{"formula": "GdLu3S6", "sg": "P21/m", "xc": "r²SCAN+rVV10", "bulk elastic modulus [GPa]": 83}
{"formula": "cubic Laves phase TaCr₂", "xc": "DFT-PBE", "bulk elastic modulus [GPa]": 243}
{"formula": "NaYHg₄O₄", "sg": "C2/m, monoclinic", "xc": "DFT-r2SCAN", "bulk elastic modulus [GPa]": 53}
{"formula": "Tl₂Sb₂S", "sg": "R3m, rhombohedral", "xc": "r²SCAN+rVV10", "bulk elastic modulus [GPa]": 25}
{"formula": "MgNiSi", "sg": "Pnma, orthorhombic", "xc": "DFT-r2SCAN", "bulk elastic modulus [GPa]": 117}
{"formula": "ZrCuGe", "sg": "Pnma, orthorhombic", "xc": "DFT-r2SCAN", "bulk elastic modulus [GPa]": 146}
{"formula": "ZrPtBe", "sg": "P6₃/mmc, hexagonal", "case": "nonmagnetic calculation", "xc": "DFT-r2SCAN", "bulk elastic modulus [GPa]": 162}
{"formula": "CsCd₄As₃", "sg": "P4/mmm, tetragonal", "xc": "r²SCAN+rVV10", "bulk elastic modulus [GPa]": 33}
{"formula": "MgZr3Pd4", "sg": "Im-3m", "xc": "DFT-r2SCAN", "bulk elastic modulus [GPa]": 139}
{"formula": "TiMoGe", "sg": "Pnma, orthorhombic", "xc": "DFT-r2SCAN", "bulk elastic modulus [GPa]": 185}
{"formula": "RbTa(BO3)2", "sg": "R-3m", "xc": "DFT-r2SCAN", "bulk elastic modulus [GPa]": 69}
{"formula": "ZrMnIr₂", "sg": "Fm3̄m, cubic", "xc": "DFT-r2SCAN", "bulk elastic modulus [GPa]": 208}
{"formula": "Mo2SbS2", "sg": "P21/m", "xc": "DFT-PBE", "bulk elastic modulus [GPa]": 79}
{"formula": "Ag₂O₃", "sg": "Fdd2, orthorhombic", "xc": "r²SCAN+rVV10", "bulk elastic modulus [GPa]": 106}
{"formula": "Rb₂AgVS₄", "sg": "Fddd, orthorhombic", "xc": "r²SCAN+rVV10", "bulk elastic modulus [GPa]": 21}
{"formula": "NiBe₂B", "sg": "Pnma, orthorhombic", "xc": "DFT-PBE", "bulk elastic modulus [GPa]": 183}
{"formula": "NiPdGe", "sg": "P4/nmm, tetragonal", "xc": "DFT-r2SCAN", "bulk elastic modulus [GPa]": 177}
{"formula": "VCr₂Si", "sg": "Fm3̄m, cubic", "xc": "DFT-r2SCAN", "bulk elastic modulus [GPa]": 188}
{"formula": "NaBH₄", "sg": "Cc, monoclinic", "expt.": "NaBH4 (Fm-3m): bulk modulus = 15 GPa", "xc": "DFT-PBE", "bulk elastic modulus [GPa]": 14}
{"formula": "Re₂SiAs₂", "sg": "P4̄c2, tetragonal", "xc": "r²SCAN+rVV10", "bulk elastic modulus [GPa]": 223}
{"formula": "ilmenite-type CdTiO₃", "expt.": "CdTiO3 (phase not stated): bulk modulus = 214 GPa", "xc": "DFT-r2SCAN", "bulk elastic modulus [GPa]": 171}
{"formula": "SnTa₂O₅Cl₂", "sg": "I4/mmm, tetragonal", "xc": "r²SCAN+rVV10", "bulk elastic modulus [GPa]": 56}
{"formula": "CsLiHg₂Br₆", "sg": "P1̄, triclinic", "xc": "r²SCAN+rVV10", "bulk elastic modulus [GPa]": 15}
{"formula": "Be₅B₂", "sg": "I4₁/amd, tetragonal", "xc": "DFT-PBE", "bulk elastic modulus [GPa]": 155}
{"formula": "VH₂P₃O₁₀", "sg": "P2₁/c, monoclinic", "xc": "r²SCAN+U", "bulk elastic modulus [GPa]": 33}
{"formula": "Be₂TiO₄", "sg": "R3̄, rhombohedral", "xc": "DFT-r2SCAN", "bulk elastic modulus [GPa]": 155}
{"formula": "Hf₃In", "sg": "R3m, rhombohedral", "xc": "DFT-r2SCAN", "bulk elastic modulus [GPa]": 104}
{"formula": "CaF2-type UN₂", "xc": "DFT-r2SCAN", "bulk elastic modulus [GPa]": 270}
{"formula": "VRh₆GaH₂", "sg": "Fm3̄m, cubic", "xc": "DFT-r2SCAN", "bulk elastic modulus [GPa]": 253}
{"formula": "TiNb", "sg": "Fd3̄m, cubic", "case": "nonmagnetic calculation", "xc": "DFT-PBE", "bulk elastic modulus [GPa]": 137}
{"formula": "LuZnSi", "sg": "P6₃/mmc, hexagonal", "xc": "DFT-r2SCAN", "bulk elastic modulus [GPa]": 94}
{"formula": "NiMnRh₂O₆", "sg": "R3, rhombohedral", "xc": "r²SCAN+U", "bulk elastic modulus [GPa]": 211}